Simulation summary

Task: estimate the r²SCAN+U and HSE06 result for CaCoAs2O7 (P21/c).
Answer: frequency of the most intense IR-active phonon 756 cm⁻¹, integrated IR intensity (strongest peak) 879 km/mol, total IR intensity 6283 km/mol and highest infrared-active longitudinal optical mode frequency 949 cm⁻¹

Task: estimate the r2SCAN meta-GGA result for La2SiO4(CN2) (P-1).
Answer: frequency of the most intense IR-active phonon 2035 cm⁻¹, integrated IR intensity (strongest peak) 4187 km/mol, total IR intensity 10386 km/mol and highest infrared-active longitudinal optical mode frequency 2121 cm⁻¹

Task: estimate the r2SCAN meta-GGA result for RbSm3F10 (Fm-3m).
Answer: frequency of the most intense IR-active phonon 250 cm⁻¹, integrated IR intensity (strongest peak) 1400 km/mol, total IR intensity 3813 km/mol and highest infrared-active longitudinal optical mode frequency 529 cm⁻¹

Q: What does r2SCAN meta-GGA give for ZrHf3O8 (I-42m)?
A: The frequency of the most intense IR-active phonon is 458 cm⁻¹, the integrated IR intensity (strongest peak) is 6000 km/mol, the total IR intensity is 13169 km/mol and the highest infrared-active longitudinal optical mode frequency is 730 cm⁻¹.

Q: What does r²SCAN+U and HSE06 give for Cr2Mg3O8 (C2221)?
A: The frequency of the most intense IR-active phonon is 748 cm⁻¹, the integrated IR intensity (strongest peak) is 2194 km/mol, the total IR intensity is 11688 km/mol and the highest infrared-active longitudinal optical mode frequency is 953 cm⁻¹.

Task: estimate the r²SCAN+rVV10 and r²SCAN result for Ca2SrP2 (P-3m1).
Answer: frequency of the most intense IR-active phonon 267 cm⁻¹, integrated IR intensity (strongest peak) 1433 km/mol, total IR intensity 2408 km/mol and highest infrared-active longitudinal optical mode frequency 341 cm⁻¹

Q: What does r2SCAN meta-GGA give for Cu2P7 (C2/m)?
A: The frequency of the most intense IR-active phonon is 288 cm⁻¹, the integrated IR intensity (strongest peak) is 41.8 km/mol, the total IR intensity is 266 km/mol and the highest infrared-active longitudinal optical mode frequency is 495 cm⁻¹.

Q: What does r2SCAN meta-GGA give for Ga(IO3)3 (P63)?
A: The frequency of the most intense IR-active phonon is 694 cm⁻¹, the integrated IR intensity (strongest peak) is 2391 km/mol, the total IR intensity is 7778 km/mol and the highest infrared-active longitudinal optical mode frequency is 843 cm⁻¹.